{"compound": "Ni10ZnP3", "space_group": "P-3m1, No. 164", "method": "r2SCAN+DMFT at 600 K with a fixed double counting, paramagnetic", "gap in the paramagnetic DMFT spectral function [eV]": 0.0, "DMFT quasiparticle mass enhancement m*/mb": 1.30, "linear specific-heat coefficient γ (DMFT, per f.u.) [mJ/(mol K²)]": 16.8, "highest DMFT-calculated instantaneous local moment along the quantization axis [μ_B]": 0.97, "max. long-lived local moment mz (DMFT, PM phase) [μ_B]": 0.06}
{"compound": "CuHgTe2", "space_group": "I-42d, No. 122", "system": "(116) slab", "method": "r2SCAN+rVV10", "surface energy [J/m^2]": 0.41}
{"compound": "double perovskite Ca2FeWO6", "method": "r2SCAN+U", "formation energy [eV per atom]": -2.68}
{"compound": "Ba4BiAsO", "space_group": "I4mm, No. 107", "method": "r2SCAN+rVV10", "average volume per atom [Å^3/atom]": 35.1}
{"compound": "Th3B2C3", "space_group": "P2/m, No. 10", "method": "r2SCAN+rVV10", "calculated density [g cm⁻³]": 9.76, "atomisation energy per atom [eV per atom]": 7.40, "density of states at the Fermi level [per eV per atom]": 0.295, "experiment": "density 9.94 g/cm³ (from unit cell)"}
{"compound": "ZrGeO4", "space_group": "I41/a", "method": "HSE06 hybrid DFT", "theoretical smallest direct gap [eV]": 5.98, "calculated density [g cm⁻³]": 6.07, "ΔE vs. competing phases [meV atom⁻¹]": -15}
{"compound": "GaAl(PO4)2", "space_group": "C2, No. 5", "method": "HSE06 hybrid DFT", "theoretical energy gap [eV]": 6.98}
{"compound": "MgMnTe2", "space_group": "P-4m2", "method": "r2SCAN+rVV10", "largest site-resolved magnetic moment [μ_B]": 4.36, "magnetization [T]": 0.00, "lowest energy among non-FM spin configurations, referenced to FM [meV per magnetic atom]": -59}
{"compound": "SrSiN2", "space_group": "P21/c, No. 14", "method": "derived from diffusion Monte Carlo on cohesion (with LDA's fixed nodes) and from the RPA on formation and cohesion (on r2SCAN's orbitals)", "cohesive energy missed by the RPA [eV per atom]": 0.21}
{"compound": "BaAg2O2", "space_group": "I41/amd", "method": "r2SCAN meta-GGA", "formation energy [eV per atom]": -1.28}
{"compound": "Mg3BN3", "space_group": "P63/mmc", "method": "AFQMC on cohesion (against r2SCAN+rVV10)", "auxiliary-field quantum Monte Carlo correction to the cohesive energy [eV per atom]": -0.21}
{"compound": "TiPdGe", "space_group": "P-62m, No. 189", "method": "r2SCAN meta-GGA", "formation energy [eV per atom]": -0.70}